DFT results

Calculations on CuZnAsSe4 (I-4) with r²SCAN yield a net magnetic moment μ of 0.00 μB/atom.